Simulation summary

Formula & Symmetry & Functional & Electronic density of states near the Fermi level (within about 0.2 eV) [states/eV per atom] & Spin polarization ratio near the Fermi energy [%] & Highest spin moment of any atom [μ_B] \\
\hline
tetragonal FePt$_2$W & I4/mmm, no. 139 & HSE06 & 0.399 & -31.03 & 3.228 \\